NbCrCa2O6 in P2_1/c, monoclinic; DFT (PBEsol); bulk modulus 182 GPa